compound	case	functional	remark	computed band gap E_g (counting any defect levels) [eV]
vacancy-compensated La-doped Pca2₁ HfO2, La on 6.25% of cation sites and vacancies on 1.56% of O sites	clamped to the polar phase's (111) plane at +2% biaxial strain, in its own lowest orientation, one quasi-random Hf30La2O63 cell	HSE06 on r2SCAN+rVV10 geometries	not checked against measurements	5.10